Calculated properties

Compound, System, Functional, Remark, Result
substitutional Mg at a lattice site 5.2 Å below the ferromagnetic Ni(100) surface, -, r²SCAN+rVV10 on rescaled rev-vdW-DF2 geometries, the same calculation in rev-vdW-DF2 missed its lab check on pure metals, "substitution energy ΔE_sub (Mg source: solid Mg, Ni sink: bulk ferromagnetic Ni) 0.06 eV"
isolated slab with 8 metal-atom layers built from bulk non-polar Pbcn HfO₂ in the (101) orientation, "indexed on a 4.9 × 5.7 × 5.2 Å cell, with 2 H2O taken up on each face per 41 Å² cell", one-shot HSE06 on r²SCAN+rVV10 orbitals and geometries, the same calculation in r2SCAN+rVV10 missed its lab check; the bare film is only metastable, "energy of adsorption on the initially bare film, per H₂O (negative when energetically favoured) -1.649 eV"
amorphous In-Zn oxide (In:Zn = 1:1), "Zn atom (bonded to 4 O; 2.50 Å from the defect) at interstitial H (charge -1; as a hydroxyl; nearest metals In at 2.2 Å, Zn at 2.3 Å, Zn at 2.3 Å, Zn at 2.5 Å and Zn at 2.8 Å)", r2SCAN, "not checked against measurements; a learned potential made the glass; it may ionize in a larger cell; metals trap two of the electrons, and in HSE06 such forms are almost never as stable as charge +1; without the cell's charged background, about 0.2 eV higher per unit of positive charge; with the core hole its sign may differ", initial-state Zn 1s core-level shift (CLS) from the mean Zn binding energy in the defect-free film 0.29 eV; initial-state zinc 1s core-electron binding energy minus that of the same atom without the defect 0.00 eV
bond scission in CH₃OH* to give CH₃* and OH* on Mo(110) with a pre-existing C₆H₆ adlayer of density 1.7 nm⁻², 1.75 nm² cell, harmonic transition-state theory on r²SCAN+rVV10//rev-vdW-DF2, the same calculation in rev-vdW-DF2 missed its lab check on clean surfaces' barriers; the program warned about an electronic state, "log10 of the forward rate constant in s⁻¹ at 200 °C 4.7; log10 of the forward rate constant in s⁻¹ at 300 °C 6.3; log10 of the forward rate constant in s⁻¹ at 400 °C 7.5; log10 of the reverse rate coefficient in s⁻¹ per surface site at 300 °C, for unit coverages of the reacting species -12.2"
monoclinic ZrO₂, "Ge at the Zr position next to Ge at the Zr position, charge -1, spin 1/2, about C1 symmetry, nucleus: O with 1 Ge at 1.84 Å and 2 Zr at 2.07 to 2.15 Å, 1.84 Å from the atom with the most spin", HSE06, this charge is never the stable one, ¹⁷O principal hyperfine coupling constant (smallest in magnitude) -36.6 MHz; intermediate-magnitude principal value of the ¹⁷O hyperfine tensor -36.8 MHz; principal component of A(¹⁷O) with the largest absolute value -78.2 MHz; core-polarization contribution to the ¹⁷O isotropic hyperfine coupling constant 10.7 MHz
"Sr+Nb co-substituted HfO₂ with the tetragonal P42/nmc structure (cation-site fractions: 3.12% Sr, 6.25% Nb)", "stress-free, one quasi-random Hf29Nb2SrO64 cell", r²SCAN+rVV10, "this method missed its lab check; the tetragonal cell is distorted, and is tetragonal only on average", "average clamped static dielectric constant 29.0; ε_min^S (static, smallest principal value) 22.6; intermediate principal static κ at fixed strain 30.6; largest principal static relative permittivity ε^S 33.8"
"Ga DB (N_3 back-bonds) with added Br, Si₃N₄ on polar GaN, near-interface", "0.6 Å into the GaN from interface 1, the Ga face, (0001), of GaN against Si3N4", r2SCAN, "one site in one model; the site was built around H, so may be tight; a lower structure may be missing; the passivant also bonds to other atoms; not checked against measurements", "energy released on binding a free Br atom, with the defect in charge state 0 both before and after 2.16 eV; E_bind(Br) (isolated-atom reference, exothermic positive, E_F at midgap of GaN) 1.37 eV"
H loss from SiH₃CH₃* to give SiH₂CH₃* and H* on the Si-terminated (110) facet of Mo₃Si already carrying 8.9 Cl adatoms per nm², 1.35 nm² cell, optB88-vdW//rev-vdW-DF2, "the same calculation in rev-vdW-DF2 missed its lab check on clean surfaces' barriers; the layer rearranges into a higher form than its reference, and a lower one may exist; only an estimate, as no saddle converged", "intrinsic activation energy of the surface step, from the adsorbed reactant 1.11 eV; reverse barrier height, E_b,rev, from products at infinite separation on the surface 0.41 eV; TS energy vs. gas-phase reactant 0.85 eV"
α-Al₂O₃(0001) fluorinated with 5.1 nm⁻² terminal F and 5.1 nm⁻² bridging F, "recoil ejection of Al from the surface, kick along the outward normal to the Al atom, which has 5 Al-O and 1 Al-F bonds to the surface and lies 3.24 Å below the highest atom, 1.37 nm² cell at 0 K, one trajectory after a recoil of 24.94 eV", r²SCAN molecular dynamics, -, net potential-energy increase ΔE_p after 33.89 fs 12.70 eV; net potential-energy increase ΔE_p after 39.78 fs 14.67 eV; net potential-energy increase ΔE_p after 47.28 fs 15.81 eV; net potential-energy increase ΔE_p after 55.07 fs 15.29 eV; net potential-energy increase ΔE_p after 61.79 fs 14.73 eV; net potential-energy increase ΔE_p after 70.11 fs 15.02 eV
amorphous indium zinc oxide with an atomic In:Zn ratio of 2:1, "O atom (bonded to 3 In; 2.58 Å from the defect) at an O vacancy holding one H (charge +1; as H on metal; the missing O was bonded to 4 In; nearest metals In at 1.9 Å, In at 2.1 Å, In at 2.4 Å, In at 2.6 Å and In at 3.3 Å)", r2SCAN, "not checked against measurements; a learned potential made the glass; without the cell's charged background, about 0.2 eV higher per unit of positive charge; with the core hole its sign may differ", initial-state O 1s core-level shift (CLS) from the mean O binding energy in the defect-free film -0.46 eV; initial-state oxygen 1s core-electron binding energy minus that of the same atom without the defect 0.17 eV
α-cristobalite SiO₂(101) at a hydroxyl coverage of 4.9 nm⁻² (one OH per silanol Si), "reaction O-AlMe2* + AcOH → O-AlMe(OAc)* + CH4 (co-reactant's ligand exchange; following O-H* + AlMe3 → O-AlMe2* + CH4; the grafted Al is bonded to one O and one OH of the surface), 1.63 nm² cell", transition-state theory on HSE06-D3(BJ)//r²SCAN+rVV10 with a ωB97M-V cluster correction, r2SCAN+rVV10 missed its lab check on barriers, common logarithm of the rate coefficient in s⁻¹ for reaction from the adsorbed state at T = 100 °C 8.1; common logarithm of the rate coefficient in s⁻¹ for reaction from the adsorbed state at T = 200 °C 9.2; common logarithm of the rate coefficient in s⁻¹ for reaction from the adsorbed state at T = 300 °C 10.0; common logarithm of the rate coefficient in s⁻¹ for reaction from the adsorbed state at T = 400 °C 10.5
product complex in the VCl₃ + SiCl₄ abstraction channel of the gas-phase VCl₄ + SiCl₃ reaction, triplet, PW6B95-D3(BJ)//ωB97X-D3(BJ), not checked against measurements, ΔH_298 with respect to the isolated reactants -221.1 kJ/mol